Calculated properties

Ba2AgZn3In4 (C222)
functional: HSE
D(E) averaged from about 0.4 eV below to about 0.4 eV above E_F: 0.465 states/eV per atom

Zr4NbGa3 (I4/mcm), Ta substituting for Zr, 12.5% Ta
functional: HISS
D(E) averaged from about 0.4 eV below to about 0.4 eV above E_F: 0.669 states/eV per atom

S6Se2Sn3Ti (R-3m), neutral Se antisite on the Sn site, periodic cell with 24 atoms
functional: PBE0
calculated widest DOS gap near the Fermi level E_F: 1.719 eV
calculated E_LUMO − E_HOMO: 1.719 eV

PbPt5Si (P4/mmm), substitutional As on the Si site, 1-in-4 replacement
functional: AM05
remark: doubtful: it includes the strain energy of another functional's geometry
substitutional energy: 1.81 eV

CoGaGeRu (F-43m), substitutional Hg on the Ga site, 1-in-8 replacement
functional: HSE
substitutional energy: 2.26 eV

A-type yttrium oxide (10-11) (P-3m1), 16.6 Å slab
functional: r2SCAN+D3(BJ)
IP: 1.92 eV

CoGeRuTi (110) (F-43m), 4.2 Å slab
functional: PET-OMat-S (machine-learned potential)
surface energy γ: 1.66 J/m²

In3Se4 (Fd-3m)
functional: rMS-RPBEl
E_form: -0.39 eV atom⁻¹

alpha′-Ag3In (Pm-3m), substitutional Al on the In site, 1-in-8 replacement
functional: BEEF-vdW
remark: doubtful
D(E) averaged from about 0.4 eV below to about 0.4 eV above E_F: 0.354 states/eV per atom

AgF4Na (I4/mcm)
functional: DD-PBE0
remark: doubtful
calculated widest DOS gap near the Fermi level E_F: 5.172 eV

InPSr (100) (Pnma), 3.7 Å slab
functional: r²SCAN
electron affinity (EA): 3.17 eV

MnSn4 (Fmmm), neutral Mn interstitial, Mn-rich limit, 30-atom supercell
functional: r²SCAN
remark: doubtful: it includes the strain energy of another functional's geometry
E_f: 0.14 eV

BaF6V (11-20) (R-3), 7.4 Å slab
functional: GGA-PBEsol
surface energy γ: 0.16 J/m²

Ga4NiTi5 (110) (P4/mmm), 7.8 Å slab
functional: HISS
calculated energy band gap: 0.00 eV

Pt2S5Se3Sn2 (P3m1), substitutional Al on the Pt site (next to 6 S), 1-in-6 replacement
functional: HSE06+D3(BJ)
remark: doubtful: it includes the strain energy of another functional's geometry
substitutional energy: -1.35 eV

Hf2RuSi2 (P4/mbm)
functional: HSE
remark: doubtful: it includes the strain energy of another functional's geometry
E_form: -1.00 eV atom⁻¹